Computed values

## W at the Σ9 (114)[1-10] symmetric tilt grain boundary in fcc Rh, substituting for Rh 0.7 Å from the boundary plane, one solute atom per 1.23 nm²
r²SCAN results
remark: this method missed its lab check
segregation energy from a substitutional site in bulk Rh (negative if bound): 0.01 eV